DFT results

orthorhombic hafnium(IV) nitride (space group Pnma, No. 62)
functional: r²SCAN
conduction-band effective mass: 0.66 m_0

Mo2CrFe3 (space group R-3m)
functional: r²SCAN
largest local spin moment inside an integration sphere: 2.40 Bohr magnetons

triclinic C12H19Cl2N3OPd (space group P-1, No. 2)
functional: r²SCAN+rVV10
nearest-neighbour H–O distance: 0.97 Å
nearest-neighbour H–C distance: 1.08 Å
nearest-neighbour N–C distance: 1.15 Å
nearest-neighbour Pd–C distance: 1.95 Å
nearest-neighbour Pd–Cl distance: 2.31 Å

Ba2Au3Bi5 (space group Ibam)
functional: r²SCAN+rVV10
average net Bader charge per Ba atom: 1.33 e
average net Bader charge per Au atom: -0.81 e
average net Bader charge per Bi atom: -0.05 e